First-principles data

formula & space group & system & theory & remark & result \\
\hline
CV2 & P-3m1 & +5.4% shear strain between [0001] and [1-100] & MS0 & - & mean density of states in a window of roughly ±0.2 eV centred on E_F 0.441 states/eV per atom; ⟨v_F⟩ 2.923 10⁵ m/s; energy relative to the unstrained structure 4.948 meV atom⁻¹; shear stress τ 0.593 GPa \\
intermetallic CoNiAg & I4mm & - & BEEF-vdW & - & volume 13.6 Å³/atom \\
NbAu4 & I4/m & - & PET-OMat-S (machine-learned potential) & without LO-TO splitting & highest-frequency Γ mode without LO–TO splitting 151 1/cm \\
LuZr2N3 & P-3m1 & - & r²SCAN & without LO-TO splitting & highest-frequency Γ mode without LO–TO splitting 527 1/cm \\
AgSnGaF6 & P312 & at 10 GPa & r²SCAN & without LO-TO splitting & highest-frequency Γ mode without LO–TO splitting 560 1/cm \\
NaLaZrO4 (sodium lanthanum zirconium oxide) & P4/nmm & - & GGA-PBEsol & - & computed minimum vertical band gap 3.427 eV \\
Mn3Si2Al & Cmmm & on the lattice of Mn3Ga2Al & HSE & - & magnetic moment 2.02 μB/atom \\
AgIn3Sb2Te2 & P-4m2 & - & optB86b-vdW & - & computed energy band gap 0.00 eV \\
Ca3As2 (tricalcium diarsenide) & P-3m1 & - & B3PW91 & - & computed minimum vertical band gap 2.255 eV \\
GaIn4As3N2 & Imm2 & - & r²SCAN & - & calculated density 6.096 g/cc; nearest-neighbor distance averaged over all atoms 2.245 Å; a-axis length 3.930 Å; lattice parameter b 19.58 Å; length of lattice vector c 5.533 Å; mean bond length at the N site for 4-fold coordination 2.174 Å \\
intermetallic IrAg2Cu3 & P2/m & - & GGA-PBEsol & without LO-TO splitting & highest-frequency Γ mode without LO–TO splitting 238 1/cm \\
V4In2CO & P-3m1 & - & HISS & - & mean density of states in a window of roughly ±0.2 eV centred on E_F 0.446 states/eV per atom \\
PtPbSe (platinum lead selenide) & Pca21 & - & PET-MAD-S 1.6 (machine-learned potential) & - & lowest ω_opt(Γ) (< 0 if imaginary) 59.21 1/cm \\
intermetallic Zr2AuAl2 & P4/mbm & - & r2SCAN+rVV10 & - & mean density of states in a window of roughly ±0.2 eV centred on E_F 0.314 states/eV per atom \\
Pb3CdS2Se2 & R-3m & - & optB86b-vdW & - & computed energy band gap 0.58 eV \\
intermetallic AlNiPt2 & P4/mmm & - & HSE & - & magnetic moment 0.30 μB/atom \\
MoMnIrNi & Pmmm & - & optB86b-vdW & doubtful & mean density of states in a window of roughly ±0.2 eV centred on E_F 0.694 states/eV per atom; ⟨v_F⟩ 3.348 10⁵ m/s; spin polarization around the Fermi energy -0.17 %; highest spin moment of any atom 2.236 μ_B \\
Mg2STe & R-3m & - & HSE & - & computed energy band gap 1.03 eV \\
MgCd2ZnSO3 & Pm & - & HSE12s & - & computed minimum vertical band gap 1.886 eV \\
NbFe4Au & F-43m & - & MACE-MPA-0 (machine-learned potential) & - & Hill shear modulus 86.07 GPa; VRH-averaged elastic modulus E 222.5 GPa; elastic stiffness constant C11 274.9 GPa; elastic stiffness constant C12 130.8 GPa; elastic stiffness constant C44 96.93 GPa; Poisson's ratio from the Hill-averaged bulk and shear moduli 0.293 \\
KMoCl6 (potassium molybdenum chloride) & R-3 & - & PET-OMat-S (machine-learned potential) & without LO-TO splitting & highest-frequency Γ mode without LO–TO splitting 344 1/cm \\
intermetallic RhHf & Pm-3m & - & SOGGA11 & - & mean density of states in a window of roughly ±0.2 eV centred on E_F 0.862 states/eV per atom; ⟨v_F⟩ 5.687 10⁵ m/s \\
YAgSeS & P3m1 & -1% biaxial strain in the (0001) plane & r²SCAN & - & computed minimum vertical band gap 2.197 eV \\
In3GaAlSb5 (indium gallium aluminum antimonide) & Cm & - & LDA & - & formation energy -0.13 eV/atom \\
GaAl3As2PSb & Cm & - & r2SCAN+rVV10 & - & volume 23.5 Å³/atom \\
Ba2LaTaO6 (barium lanthanum tantalum oxide) & R-3 & -1% biaxial strain in the (0001) plane & HSEsol & - & computed minimum vertical band gap 5.172 eV \\
TaGe2 (tantalum digermanide) & P4/nmm & - & WC & - & mean density of states in a window of roughly ±0.2 eV centred on E_F 0.373 states/eV per atom \\
HgMg3S3Se & R3m & - & PBEsol+D3(BJ) & - & volume 23.4 Å³/atom \\
AlBP2 & R3m & +2% uniaxial strain along [0001] & PET-OMat-S (machine-learned potential) & - & lowest ω_opt(Γ) (< 0 if imaginary) 163.3 1/cm; directionally averaged lattice thermal conductivity κ_L at room temperature 59.76 W m-1 K-1; κ_lat ⊥ c at room temperature 57.07 W m-1 K-1; c-axis κ_lat at room temperature 65.13 W m-1 K-1; directionally averaged lattice thermal conductivity at room temperature without isotope scattering 60.55 W m-1 K-1 \\
intermetallic Mg3Pt2ZnGa3 & P-62m & - & PET-MAD-S 1.6 (machine-learned potential) & - & elastic stiffness constant C44 49.53 GPa; Poisson's ratio from the Hill-averaged bulk and shear moduli 0.263; longitudinal wave speed c_L in a polycrystal 4.317 km s⁻¹; isotropic aggregate V_S 2.447 km s⁻¹; θ_D from elastic constants 320.1 K \\
W2Ta2Si7Ge & I4mm & - & HSEsol & - & mean density of states in a window of roughly ±0.4 eV centred on E_F 0.175 states/eV per atom \\
In3Al2As5 (indium aluminum arsenide) & R3m & at 2 GPa & HSE & - & a-axis length 4.155 Å; length of lattice vector c 51.03 Å; calculated density 5.047 g/cc; nearest-neighbor distance averaged over all atoms 2.516 Å; smallest first-neighbour distance of arsenic 2.429 Å; distance from As to its farthest first-shell neighbor 2.623 Å \\